First-principles data

## Pd14AuBi (space group P4/mmm), neutral H interstitial, 32-atom cell
DFT (PBEsol) results
density of states within about 0.4 eV of the Fermi level: 1.300 states/eV per atom